First-principles data

crystal & system & functional & remark & result \\
\hline
dangling bond of Ge3≡Ge• type near the Ge(001)/GeO2 interface (model 2) & distance from interface 1 into the Ge: 2.3 Å & r2SCAN & one site in one model; one charge is only metastable; the same calculation in HSE06 failed its lab check on Si and SiC & transition level above valence band of Ge (+1/0) -0.43 eV; transition level above valence band of Ge (0/-1) -0.21 eV \\
V_O defect in the interface region of Al2O3 on Ge(001) & bottom Ge(001)/a-Al2O3 interface #2, 3.4 Å into the a-Al2O3, site bonded to 3 Al & TASK & one site in one model; one charge is only metastable; a nearby site is lower; a lower state of another sort isn't counted; includes a wider rearrangement of the stack; not converged with the cell's size; a lower structure may be missing; the same calculation in HSE06 missed its lab check & transition level above valence band of Ge (+2/+1) 1.13 eV; transition level above valence band of Ge (+2/0) 1.05 eV \\